In0.5Al0.1875Ga0.3125As/InxAl1−xP (x = 0.875) interface grown on InP(001) / HSE06 + SOC / electron barrier from the first layer into the second: 0.278 eV / hole barrier from the first layer into the second: 0.364 eV / calculated first layer's gap: 0.931 eV / calculated second layer's gap: 1.57 eV
ZnxCd1−xSe (x = 0.1875)/Zn0.5Mg0.5Se0.5Te0.5 interface grown on Zn0.125Cd0.875Se(001) / HSE06 + SOC / electron barrier from the first layer into the second: 1.09 eV / hole barrier from the first layer into the second: -0.220 eV / calculated first layer's gap: 1.48 eV / calculated second layer's gap: 2.35 eV
In0.125Ga0.875As0.8125P0.1875/InxAl1−xP (x = 0.25) interface grown on GaAs(001) / HSE06 + SOC / electron barrier from the first layer into the second: -0.0228 eV / hole barrier from the first layer into the second: 0.770 eV / calculated first layer's gap: 1.30 eV / calculated second layer's gap: 2.05 eV
cadmium selenide/CdxMg1−xSe (x = 0.6875) interface grown on Zn0.125Cd0.875Se(001) / HSE06 + SOC / electron barrier from the first layer into the second: 0.342 eV / hole barrier from the first layer into the second: 0.239 eV / calculated first layer's gap: 1.37 eV / calculated second layer's gap: 1.96 eV